Q: What does PBEsol on rescaled r²SCAN geometries give for a free-standing 1.77 nm thick (001) film of NbAs [I41md] (12 atomic layers, unlike faces with the top one Nb-terminated) (remark: this method missed its lab check on elements' work functions)?
A: The (Φ<sub>top</sub> + Φ<sub>bottom</sub>)/2 is 4.47 eV.

Task: estimate the rev-vdW-DF2 result for an adlayer of chd on Ru/Si-terminated CsCl-type RuSi(110) (1.7 nm² cell, chd: 1,3-cyclohexadiene) (remark: a forced packing, past saturation).
Answer: work function of the adsorbate-covered surface at 2.9 per nm² 3.55 eV and mean atoms-in-molecules (Bader) net charge per adsorbate at 2.9 per square nanometre -0.16 e

Q: What does PBEsol on rescaled r²SCAN geometries give for a self-supporting film (orientation (110), thickness 0.65 nm) of ZrN [#225] (4 monolayers) (remark: this method missed its lab check on elements' work functions)?
A: The work function is 3.04 eV.

Q: What does RPBE//r²SCAN+rVV10 give for Al(100) + 9.4 F/nm² (adsorbed on the bare surface) (1.27 nm^2 surface supercell) (remark: a rebuilt layer, which a real surface needn't reach; r2SCAN+rVV10 missed its lab check on level shifts)?
A: The work function is 5.42 eV and the work function shift with respect to the unmodified surface is 1.19 eV.